First-principles data

We ran optB86b-vdW on r2SCAN geometries on the Mg interstitial (Mg(i)) in iridium(IV) oxide (IrO2) (space group P42/mnm, #136) (remark: not checked against measurements) and found that its solution energy of Mg relative to bulk Mg is -0.48 eV. We ran DD-PBE0 on r2SCAN geometries on an extra Ru atom in amorphous La2Hf2O7 (charge 0, mean over cells' lowest sites) (remark: not checked against measurements; a learned potential made the glass) and found that its formation energy with μ_Ru set to the energy of an isolated Ru atom is -2.68 eV. We ran r2SCAN meta-GGA on interstitial S in NbAl3 (space group I4/mmm) (most stable site, S next to 3 Al and 2 Nb, S taken from H2S with release of H2) (remark: not checked against measurements) and found that its energy of solution ΔE_sol (ZPE not included) is 4.07 eV and its dissolution energy including zero-point vibrational energy is 4.01 eV. When Al on the N site (Al(N)) in tantalum(III) nitride (TaN) (space group P-62m, #189) is calculated with PBEsol on r2SCAN geometries (remark: not checked against measurements; may not be converged with the cell's size), the heat of solution of aluminum (references: bulk Al, N2) is 9.01 eV.